## WRh3 (space group I4/mmm), (100) surface, 9.5 Å film
PBEsol results
γ$_{surf}$: 3.14 J/m²

## RhPt3Sb8 (space group R-3), (0001) surface, 3.7 Å film
SOGGA results
γ$_{surf}$: 0.78 J/m²